DFT results

According to r²SCAN+rVV10, InAuTe₂ (I4̄2m) has a mean phonon frequency ⟨ω⟩ for Au atoms of 74 1/cm, a mean phonon frequency ⟨ω⟩ for In atoms of 108 1/cm and a mean phonon frequency ⟨ω⟩ for Te atoms of 110 1/cm.
At the r²SCAN+rVV10 level, GaSe₂ (P1̄) shows a dNN(Ga–Se) of 2.33 angstrom.
According to r2SCAN, MgVO(AsO4) (P212121) (at 600 K) has a median MFP of heat-carrying phonons of 1.3 nm, a median vg of heat-carrying phonons of 2.0 km s⁻¹ and a median lifetime of heat-carrying phonons of 0.73 ps.
According to r²SCAN+rVV10, AuSeO₃ (P1̄) has a calculated direct band gap of 1.48 eV and a calculated electronic band gap Eg with SOC included of 1.25 eV.